Simulation summary

BaTiS4(110) surface (C2/c), 12.7 Å thin film
functional: optB86b-vdW
remark: doubtful: it includes the strain energy of another functional's geometry
specific surface energy: 0.39 J/m^2

BeHg3Te4(100) surface (I-42m), 15.7 Å thin film
functional: TASK
remark: doubtful: the cells may differ in a second way, such as a distortion that only some of them made, so their differences needn't come from the stated change
ionization energy: 5.17 eV

Mg2HgZn2Se5 (R3m)
functional: PET-OMat-S (machine-learned potential)
remark: without LO-TO splitting
highest optical phonon frequency at Γ: 312 cm^-1

YAuBi2 (P4/nmm)
functional: HSEsol
density of states within about 0.2 eV of the Fermi energy: 0.334 states/eV per atom

UCu4Al8 (I4/mmm), neutral B_i, 26 atoms/cell
functional: GGA-PBEsol
displacement d_max of the most displaced host atom: 0.125 Å

In3PSb2 (P3m1), neutral In-on-P antisite (site 1 of 2), 36-atom cell, from the pure elements
functional: GGA-PBEsol
remark: doubtful
energy of formation: 1.42 eV

Co5Pd (P-3m1), (10-10) surface, 6.6 Å film
functional: GGA-PBEsol
computed band-gap energy: 0.00 eV

arsenic triselenide (P-3m1), free-standing 2D crystal, 2-layer
functional: r2SCAN+D3(BJ)
ionization energy: 5.36 eV

La3Ta2N6(101) surface (I4/mmm), 4.0 Å thin film
functional: r²SCAN
work function Φ: 2.52 eV

TaCr3S8 (R-3m), neutral S vacancy (next to 3 Cr), 24-atom cell, from the pure elements
functional: GGA-PBEsol
energy of formation: 1.40 eV

Nb12AlSi5C6 (P-62m)
functional: r2SCAN+rVV10
remark: doubtful: it includes the strain energy of another functional's geometry
energy relative to the composition-weighted average of Nb2AlC and Nb2SiC in their P63/mmc forms: 10.62 meV atom⁻¹

CaIrNiP2(100) surface (I-4m2), 3.9 Å thin film
functional: HSE
remark: doubtful: it includes the strain energy of another functional's geometry
specific surface energy: 0.96 J/m^2

Zr2Ge, (100) film, about 10 Å thick, with Hf for the outermost Zr
functional: GGA-PBEsol
avg. NN distance rNN: 2.784 Å
thickness between the outermost atoms: 8.191 Å
substituent–host nearest-neighbor distance in the film: 2.863 Å

Mg2NF (I41/amd), (110) surface, 5.9 Å film
functional: GGA-PBEsol
ionization energy: 3.91 eV

Y4Sc3InN8 (P2/m), neutral Sc vacancy (site 1 of 2), 32-atom cell, from the pure elements
functional: GGA-PBEsol
remark: doubtful
energy of formation: 9.92 eV

Co2Pt3Ni (P4/mmm), Au substituting for Ni, 25% Au
functional: DFT-LDA
density of states within about 0.4 eV of the Fermi energy: 1.291 states/eV per atom
degree of spin polarisation around EF: -36.06 %
net spin magnetization integrated over the cell: 20.05 Bohr magnetons
largest atomic spin magnetic moment: 1.814 Bohr magnetons

BaAsF(001) surface (Cmcm), 6.5 Å thin film
functional: r²SCAN
electron affinity (EA): 3.10 eV

La3TiBi5 (P63/mcm), Sc_La, 1 out of 12
functional: GGA-PBEsol
substitution energy: 1.26 eV

BaLa2SnO6 (P21/c)
functional: GGA-PBEsol
orientationally averaged effective hole mass (harmonic average): 1.490 mₑ
Voigt–Reuss–Hill shear modulus: 44.27 GPa
VRH-averaged elastic modulus E: 116.1 GPa
Hill-averaged Poisson ratio: 0.311
polycrystalline longitudinal elastic wave velocity vl: 4.978 km s⁻¹

SnSi3 (P3m1), Sb_Si (site 3 of 9), 1 out of 27
functional: PET-MAD-S 1.6 (machine-learned potential)
substitution energy: 0.38 eV

dicobalt boride (I4/mcm), Ta_Co, 1 out of 16
functional: r2SCAN+rVV10
density of states within about 0.4 eV of the Fermi energy: 0.645 states/eV per atom
degree of spin polarisation around EF: -46.06 %
net spin magnetization integrated over the cell: 17.39 Bohr magnetons
largest atomic spin magnetic moment: 1.645 Bohr magnetons

La5AgPb3 (P63/mcm), Sr substituting for La (14-fold site), 1 in 20
functional: r²SCAN
density of states within about 0.4 eV of the Fermi energy: 0.858 states/eV per atom

HfTi3Si4 (Pmc21)
functional: PET-OMat-S (machine-learned potential)
heat of formation: -0.77 eV atom⁻¹

La3Pt2NiZn3 (P-62m), neutral Pt_i, 27 atoms/cell
functional: r2SCAN+rVV10+SOC
density of states within about 0.4 eV of the Fermi energy: 0.585 states/eV per atom